Computed values

Ga1 Ir1 Mn1 Ru1 (F-43m) | r2SCAN meta-GGA (remark: metallic, and in good metals electrons carry most of the heat) | bulk over shear modulus 1.89 | longitudinal sound speed 5.56 km/s | transverse sound speed 3.10 km/s | mean sound speed 3.45 km/s | Debye temperature 431 K | minimum lattice thermal conductivity 1.2 W/(m K)
Ag1 Ba2 Sn6 (P-3m1) | r2SCAN meta-GGA (remark: metallic, and in good metals electrons carry most of the heat) | bulk over shear modulus 2.38 | longitudinal sound speed 2.99 km/s | transverse sound speed 1.55 km/s | mean sound speed 1.73 km/s | Debye temperature 167 K | minimum lattice thermal conductivity 0.35 W/(m K)
Mn3 Pd12 Pt1 (P4/mmm) | r2SCAN meta-GGA (remark: metallic, and in good metals electrons carry most of the heat) | bulk over shear modulus 2.84 | longitudinal sound speed 4.71 km/s | transverse sound speed 2.31 km/s | mean sound speed 2.59 km/s | Debye temperature 314 K | minimum lattice thermal conductivity 0.86 W/(m K)
YZr5N4 (C2/m) | r2SCAN meta-GGA (remark: metallic, and in good metals electrons carry most of the heat) | bulk over shear modulus 1.70 | longitudinal sound speed 6.94 km/s | transverse sound speed 3.99 km/s | mean sound speed 4.43 km/s | Debye temperature 533 K | minimum lattice thermal conductivity 1.4 W/(m K)
Au3 Ca2 Ga4 Pt1 (P-4m2) | r2SCAN meta-GGA (remark: metallic, and in good metals electrons carry most of the heat) | bulk over shear modulus 3.79 | longitudinal sound speed 3.56 km/s | transverse sound speed 1.57 km/s | mean sound speed 1.77 km/s | Debye temperature 195 K | minimum lattice thermal conductivity 0.51 W/(m K)
Zn(TFSI)2 (ZnC4N2S4O8F12) (P21/c) | r2SCAN+rVV10 | bulk over shear modulus 1.46 | longitudinal sound speed 3.32 km/s | transverse sound speed 1.99 km/s | mean sound speed 2.20 km/s | Debye temperature 283 K | minimum lattice thermal conductivity 0.76 W/(m K)
Ge1 Nb3 Te6 (Pnma) | r2SCAN+rVV10 (remark: metallic, and in good metals electrons carry most of the heat) | bulk over shear modulus 1.54 | longitudinal sound speed 3.20 km/s | transverse sound speed 1.89 km/s | mean sound speed 2.09 km/s | Debye temperature 209 K | minimum lattice thermal conductivity 0.44 W/(m K)
Ga1 Ge3 Ni4 Sr2 (P-4m2) | r2SCAN meta-GGA (remark: metallic, and in good metals electrons carry most of the heat) | bulk over shear modulus 2.32 | longitudinal sound speed 4.69 km/s | transverse sound speed 2.45 km/s | mean sound speed 2.75 km/s | Debye temperature 316 K | minimum lattice thermal conductivity 0.80 W/(m K)
zircon-type yttrium arsenate (I41/amd) | r2SCAN meta-GGA | bulk over shear modulus 2.34 | longitudinal sound speed 6.75 km/s | transverse sound speed 3.52 km/s | mean sound speed 3.94 km/s | Debye temperature 497 K | minimum lattice thermal conductivity 1.4 W/(m K)
ordered ZrGa0.5Al1.5 (R-3m) | r2SCAN meta-GGA (remark: metallic, and in good metals electrons carry most of the heat) | bulk over shear modulus 1.21 | longitudinal sound speed 6.97 km/s | transverse sound speed 4.37 km/s | mean sound speed 4.81 km/s | Debye temperature 554 K | minimum lattice thermal conductivity 1.3 W/(m K)
V3Sn (Cmcm) | r2SCAN meta-GGA (remark: metallic, and in good metals electrons carry most of the heat) | bulk over shear modulus 1.87 | longitudinal sound speed 5.23 km/s | transverse sound speed 2.92 km/s | mean sound speed 3.26 km/s | Debye temperature 389 K | minimum lattice thermal conductivity 0.99 W/(m K) [experimental value: V3Sn (A15, Pm-3n): Debye temperature = 347 K]
Sr2MgCu2 (Immm) | r2SCAN meta-GGA (remark: metallic, and in good metals electrons carry most of the heat) | bulk over shear modulus 2.10 | longitudinal sound speed 3.65 km/s | transverse sound speed 1.97 km/s | mean sound speed 2.20 km/s | Debye temperature 219 K | minimum lattice thermal conductivity 0.47 W/(m K)
CaAl2C2 (P-3m1) | r2SCAN meta-GGA | bulk over shear modulus 1.13 | longitudinal sound speed 9.77 km/s | transverse sound speed 6.22 km/s | mean sound speed 6.84 km/s | Debye temperature 867 K | minimum lattice thermal conductivity 2.2 W/(m K)
scheelite-type lanthanum arsenate | r2SCAN meta-GGA | bulk over shear modulus 2.65 | longitudinal sound speed 5.99 km/s | transverse sound speed 3.00 km/s | mean sound speed 3.36 km/s | Debye temperature 422 K | minimum lattice thermal conductivity 1.2 W/(m K)
Al4 Au2 Ga1 La1 (P4/nmm) | r2SCAN meta-GGA (remark: metallic, and in good metals electrons carry most of the heat) | bulk over shear modulus 1.77 | longitudinal sound speed 4.88 km/s | transverse sound speed 2.77 km/s | mean sound speed 3.08 km/s | Debye temperature 340 K | minimum lattice thermal conductivity 0.80 W/(m K)
La3Co2Si4 (C2/m) | r2SCAN meta-GGA (remark: metallic, and in good metals electrons carry most of the heat) | bulk over shear modulus 1.48 | longitudinal sound speed 5.16 km/s | transverse sound speed 3.08 km/s | mean sound speed 3.40 km/s | Debye temperature 372 K | minimum lattice thermal conductivity 0.85 W/(m K)